Calculated properties

* PbMgC2O6 (R-3): PET-OMat-S (machine-learned potential) volume 12.1 Å^3/atom